Simulation summary

hexagonal CaRh3Sn2 (P6mm), neutral v(Ca), supercell of 36 atoms; PBEsol; density of states within about 0.4 eV of the Fermi level: 0.575 states/eV per atom